First-principles data

1. monolayer MoS2, with one top S in 16 missing, etch step NF3(g) → F (on 2 Mo) + NF2 (near the surface, with no covalent bond to it) (NF3 breaking its N-F bond), 1.40 nm² cell: r²SCAN+rVV10 F-N distance at the transition state (a bond that the reaction breaks) 1.64 Å, lower bound on the transition state's imaginary frequency 331 cm-1
2. unpassivated TiC(100) surface, etch step NF3(g) → F (on 1 Ti) + NF2 (on 1 Ti) (NF3 breaking its N-F bond), surface area of 1.21 nm² per cell: r²SCAN+rVV10 (remark: a structure isn't fully relaxed) F-N distance at the transition state (a bond that the reaction breaks) 1.61 Å, lower bound on the transition state's imaginary frequency 492 cm-1
3. bare ruthenium (0001) facet, etch step NF3(g) → F (on 2 Ru) + 2 F (each on 3 Ru) + N (on 1 Ru) (NF3 breaking its N-F bond), surface area of 1.01 nm² per cell: r²SCAN+rVV10 F-N distance at the transition state (a bond that the reaction breaks) 1.50 Å, lower bound on the transition state's imaginary frequency 173 cm-1
4. bare W(110), etch step NF3(g) → F (on 1 W) + NF2 (on 1 W) (NF3 breaking its N-F bond), 1.13 nm² cell: r²SCAN+rVV10 F-N distance at the transition state (a bond that the reaction breaks) 1.48 Å, lower bound on the transition state's imaginary frequency 249 cm-1
5. bare silver (111) facet, etch step NF3(g) → F (on 3 Ag) + NF2 (near the surface, with no covalent bond to it) (NF3 breaking its N-F bond), surface area of 1.15 nm² per cell: r²SCAN+rVV10 (remark: a structure isn't fully relaxed) F-N distance at the transition state (a bond that the reaction breaks) 1.63 Å, lower bound on the transition state's imaginary frequency 400 cm-1